{"formula": "4H-carborundum", "sg": "P6_3mc", "case": "Pt replacing C, at the 2a Wyckoff position with 4 Si nearest neighbours, average distance 1.89 Å", "xc": "HSE06", "highest stable charge q [e]": 2}
{"formula": "t-hafnium(IV) oxide", "case": "Bi replacing Hf", "xc": "HSE06", "remark": "this method missed its lab check", "highest stable charge q [e]": 1, "lowest stable net charge [e]": -1}
{"formula": "2H-MoSe2", "sg": "P63/mmc", "case": "Cl on Se's site", "xc": "DD-RSH-CAM", "remark": "this method missed its lab check", "highest stable charge q [e]": 1}
{"formula": "tetragonal perovskite barium metatitanate", "case": "F interstitial", "xc": "r2SCAN with HSE06 band edges", "remark": "the perfect host is probably unstable at 0 K; a lower state may be missing; the guest may have taken a host atom's site", "highest stable charge q [e]": 2}